Computed values

PBE run on Sn2NO (R-3m) finished: D(E) averaged from about 0.2 eV below to about 0.2 eV above E_F = 0.445 states/eV per atom, average band velocity magnitude at E_F = 6.513 10⁵ m/s
PBE run on AuTe2Cl (Cmcm), +1% uniaxial strain along [100], other dimensions held (remark: doubtful) finished: D(E) averaged from about 0.2 eV below to about 0.2 eV above E_F = 0.108 states/eV per atom